Computed values

compound	space group	case	method	remark	defect formation enthalpy ΔH_f [eV]
In₂GaAl₃Sb₆	Pm, No. 6	neutral Ga on the In site (site 1 of 2), 24-atom host supercell, chemical potentials taken from the elemental phases	SevenNet-l3i5 (machine-learned potential)	-	-0.02
In₅AlAs₄Sb₂	P1, No. 1	neutral As vacancy defect (site 1 of 4), 24-atom host supercell, chemical potentials taken from the elemental phases	GGA-PBEsol	-	1.99
CdZn₅S₆	R3, No. 146	neutral Li interstitial defect, 24-atom host supercell, chemical potentials taken from the elemental phases	PET-OMat-S (machine-learned potential)	-	0.16
SiSn	P2/m, No. 10	neutral Si vacancy defect (site 3 of 3), Sn-rich case, periodic cell with 24 atoms	HSE	doubtful: it includes the strain energy of another functional's geometry	0.90
Bi₃InS₆	Cmc2₁, No. 36	neutral Bi vacancy defect (site 1 of 2), 40-atom host supercell, chemical potentials taken from the elemental phases	GGA-PBEsol	-	3.75
Dion–Jacobson layered perovskite CsBiNb₂O₇	-	neutral Nb vacancy defect, 44-atom host supercell, chemical potentials taken from the elemental phases	MACE-MPA-0 (machine-learned potential)	-	10.44
Ga₄B₃As₇	Cm, No. 8	neutral Ga vacancy defect (site 3 of 4), 42-atom host supercell, chemical potentials taken from the elemental phases	r²SCAN	doubtful	2.46
CrIr₂Zn	P4/mmm, No. 123	neutral Ir vacancy defect, 32-atom host supercell, chemical potentials taken from the elemental phases	r²SCAN	-	2.30
BaPtIn₅	P4/mmm, No. 123	neutral Pt on the In site (3-fold site), 28-atom host supercell, chemical potentials taken from the elemental phases	r²SCAN	-	0.48
Ti₃Ir₂Ga₃	P-62m, No. 189	neutral Ga on the Ti site, 24-atom host supercell, chemical potentials taken from the elemental phases	r²SCAN	-	1.44
TlGeSbBr₆	P312, No. 149	neutral Li interstitial defect, 27-atom host supercell, chemical potentials taken from the elemental phases	r²SCAN+D3(BJ)	-	-0.88
Sr₃La₃ScSe₈	R-3m, No. 166	neutral Se vacancy defect (5-fold site), 30-atom host supercell, chemical potentials taken from the elemental phases	GGA-PBEsol	-	4.56
FeCoAl	P3m1, No. 156	neutral Fe on the Co site (14-fold site), 36-atom host supercell, chemical potentials taken from the elemental phases	GGA-PBEsol	-	0.41
In₅Ga₂As₂Sb₅	R3m, No. 160	neutral In vacancy defect (site 4 of 5), 42-atom host supercell, chemical potentials taken from the elemental phases	SevenNet-l3i5 (machine-learned potential)	-	1.08
Na2TlBiI6	R3	neutral Na vacancy (site 2 of 2), 30-atom cell, from the pure elements	GGA-PBEsol	doubtful: it includes the strain energy of another functional's geometry	3.14
Sr3CaAl8	P3m1	neutral N interstitial, 36-atom cell, from the pure elements	PET-OMAD-S (machine-learned potential)	-	-1.04
La2Y2Sc2O9	Cm	neutral Sc-on-Y antisite (7-fold site), 30-atom cell, from the pure elements	r²SCAN	doubtful: a reported test of magnetic order or of stability may not show what is said of it	-0.20
BaSrPd₂Zn₂	P-3m1, No. 164	neutral Pd vacancy defect, 24-atom host supercell, chemical potentials taken from the elemental phases	MS-PBEl	doubtful: it includes the strain energy of another functional's geometry	1.37
Ti₂W₂N₃	I4/mmm, No. 139	neutral W self-interstitial, 35-atom host supercell, chemical potentials taken from the elemental phases	r²SCAN	doubtful	9.91
Ga₅Al₃As₄Sb₄	Cm, No. 8	neutral As on the Sb site (site 3 of 4), 32-atom host supercell, chemical potentials taken from the elemental phases	r²SCAN+D4	-	-0.65
BaAl2Se2Te2	Cccm	neutral Al vacancy, 28-atom cell, from the pure elements	SevenNet-l3i5 (machine-learned potential)	-	2.88
SrCa₂Cu₂	Cc, No. 9	neutral Cu on the Ca site (3-fold site), 30-atom host supercell, chemical potentials taken from the elemental phases	HSE	doubtful: it includes the strain energy of another functional's geometry	0.95
Mg2RuGa3	R-3m	neutral Mg vacancy, 24-atom cell, from the pure elements	TPSS	doubtful: it includes the strain energy of another functional's geometry	1.53
Ga₄AlSb₅	Cm, No. 8	neutral Ga vacancy defect (site 3 of 4), 30-atom host supercell, chemical potentials taken from the elemental phases	LDA	doubtful: it includes the strain energy of another functional's geometry	2.26
CsInBr2	C2/c	neutral In vacancy, 32-atom cell, from the pure elements	PET-OMat-S+D3(BJ) (machine-learned potential)	-	0.54
TiSn₃NbS₁₀	P3m1, No. 156	neutral Ti on the Sn site (site 2 of 3), 45-atom host supercell, chemical potentials taken from the elemental phases	HSE06+D3(BJ)	doubtful: it includes the strain energy of another functional's geometry	-2.20
Sc₆GeAs₂Te₃	P-1, No. 2	neutral As on the Te site (site 2 of 2), 36-atom host supercell, chemical potentials taken from the elemental phases	r²SCAN	-	-0.16
α-OsP₄	P2₁/c, No. 14	neutral P vacancy defect (next to 2 Os and 2 P), P-rich case, periodic cell with 30 atoms	HSE	doubtful: it includes the strain energy of another functional's geometry	3.99
YScInN₃	P4/nmm, No. 129	neutral Y vacancy defect, 48-atom host supercell, chemical potentials taken from the elemental phases	r²SCAN	-	9.54
Hf₂TiNbSi₈	C222, No. 21	neutral Hf on the Si site (next to 3 Hf, 1 Nb, 9 Si and 1 Ti), 36-atom host supercell, chemical potentials taken from the elemental phases	HSE	doubtful: it includes the strain energy of another functional's geometry	1.54
Ca₂PdH₄	I4/mmm, No. 139	neutral Pd vacancy defect, 35-atom host supercell, chemical potentials taken from the elemental phases	r²SCAN	-	1.70
CaAlF₆	Fm-3m, No. 225	neutral F vacancy defect, 32-atom host supercell, chemical potentials taken from the elemental phases	r²SCAN	-	0.08